{"formula": "tetragonal Lu2NbPO8", "sg": "P-42m, tetragonal", "xc": "LDA", "remark": "doubtful: it includes the strain energy of another functional's geometry", "ΔE_f [eV/atom]": -3.38}
{"formula": "monoclinic GaScIn2N4", "sg": "Cm, monoclinic", "case": "(100) biaxial strain, ε = -2%", "xc": "r²SCAN", "E(ε) − E(0) [meV per atom]": 13.53, "average in-plane stress (σ_xx + σ_yy)/2 (tensile > 0) [GPa]": -9.714}
{"formula": "Co2RuSn", "sg": "Fm-3m", "xc": "HSE12s", "near-Fermi-level density of states (DOS, window half-width ≈ 0.2 eV) [states/eV per atom]": 0.298, "spin polarization ratio near the Fermi energy [%]": -19.31, "maximum local spin moment [Bohr magnetons]": 2.190}
{"formula": "orthorhombic TiZrO4", "sg": "Pmc2_1, orthorhombic", "xc": "WC", "remark": "doubtful: it includes the strain energy of another functional's geometry", "ΔE_f [eV/atom]": -3.19, "measured": "TiZrO4 (Pbcn): formation enthalpy -2024.1 kJ/mol (298 K)"}
{"formula": "tetragonal Ti3InAl2", "sg": "P4/mmm, tetragonal", "xc": "GGA-PBEsol", "single-crystal elastic constant C33 [GPa]": 175.8, "single-crystal elastic constant C44 [GPa]": 101.3, "ħω_p (directional average) [eV]": 4.185, "basal-plane Drude plasma energy ħω_p [eV]": 4.790, "intraband plasma frequency ω_p (E ∥ c) [eV]": 2.580, "orientationally averaged ρλ figure of merit [10⁻¹⁶ Ω m²]": 10.76}
{"formula": "tetragonal Zr2CuAs4", "sg": "P-4m2, tetragonal", "case": "(001) biaxial strain, ε = -1.5%", "xc": "r²SCAN", "remark": "without LO-TO splitting", "highest-frequency Γ mode without LO–TO splitting [cm^-1]": 233}
{"formula": "monoclinic Ba2AuIn3", "sg": "Cm, monoclinic", "case": "under 2 GPa pressure", "xc": "r²SCAN", "remark": "doubtful: two programs disagree under PBEsol", "unit-cell parameter c [Å]": 8.248, "maximum first-shell bond length around gold [Å]": 3.787}
{"formula": "tetragonal FeMn2CoAl2", "sg": "I4/mmm, tetragonal", "xc": "r²SCAN", "ΔE_f [eV/atom]": -0.21}
{"formula": "CsTlIn2Br4", "sg": "P2/m", "xc": "HSE06", "theoretical VBM–CBM gap [eV]": 2.81}
{"formula": "orthorhombic CsKPdI4", "sg": "Pmmm, orthorhombic", "xc": "HISS", "theoretical VBM–CBM gap [eV]": 2.29}
{"formula": "Cu3Ga", "sg": "Fm-3m", "xc": "r2SCAN-L", "near-Fermi-level density of states (DOS, window half-width ≈ 0.2 eV) [states/eV per atom]": 0.271, "average Fermi velocity [10⁵ m/s]": 11.68}
{"formula": "Ba2AgAs", "sg": "Fm-3m", "xc": "GGA-PBEsol", "bulk modulus B [GPa]": 37}